Calculated properties

1. (101) surface of α-cristobalite SiO₂ with 4.9 F/nm², ligand transfer F* + WCl6 → Cl* + WFCl5, which hands Cl to a top Si atom (originally bonded to 3 O and 1 F), in-plane supercell area: 1.63 nm2: transition-state theory on r2SCAN+rVV10 (remark: this method missed its lab check on barriers) log10 of the rate of crossing the barrier in s⁻¹ (from the gas at 1 Torr, per free site, 150 °C) -17.9, log10 of the rate of crossing the barrier in s⁻¹ (from the gas at 1 Torr, per free site, 250 °C) -14.5, log10 of the rate of crossing the barrier in s⁻¹ (from the gas at 1 Torr, per free site, 350 °C) -12.1, log10 of the rate constant of crossing the barrier in s⁻¹ (from the adsorbed state, 150 °C) -10.8, log10 of the rate constant of crossing the barrier in s⁻¹ (from the adsorbed state, 250 °C) -6.5, log10 of the rate constant of crossing the barrier in s⁻¹ (from the adsorbed state, 350 °C) -3.7
2. a-In–Ga–Zn–O with cation ratio In:Ga:Zn = 2:1:1, O vacancy holding one H (charge 0; as H on metal; the missing O was bonded to 3 In and 1 Zn; nearest metals In at 2.0 Å, In at 2.1 Å, In at 2.4 Å, Zn at 2.5 Å and Zn at 3.5 Å): HSE06 (remark: not checked against measurements; a learned potential made the glass; it may ionize in a larger cell) energy relative to the mean of the two neighbouring charge states (positive if this form is never stable) 0.64 eV
3. gas-phase dissociative ionization e⁻ + SbH2(NMe2) → SbH2 + NMe2⁺ (rearranged) + 2 e⁻: ωB97M-V//ωB97X-D3(BJ) (remark: not checked against measurements) thermochemical threshold energy at 0 K 7.76 eV
4. Sb_n (n = 3) on O-precovered Ru(0001) (¼ ML O in hcp hollows, 2×2 periodicity), lowest-energy non-flat-lying structure: r2SCAN+rVV10 (remark: the slab's magnetism may be an artefact) shortest Sb-Sb distance within the cluster 2.74 Å, shortest distance to a surface Ru atom 2.58 Å, net Bader charge on the cluster 0.57 e, net Hirshfeld spin moment on the cluster 0.0 μB, adhesion energy against the free cluster frozen in this shape (positive if bound) 4.94 eV